r2SCAN+rVV10 gives the reaction MoOCl4 → MoOCl3* + Cl* on Al₂O₃ (amorphous, 7.2 surface F per nm²) (1.11 nm² of surface per supercell) (remark: one patch of a glass that a learned potential made; the slab has a lower form) a transition-state Bader charge of the reacting Al atom of 2.58 e, a transition-state Bader charge of the reacting F atom of -0.83 e, a transition-state Bader charge of the reacting Mo atom of 2.47 e and a transition-state Bader charge of the reacting Cl atom of -0.77 e.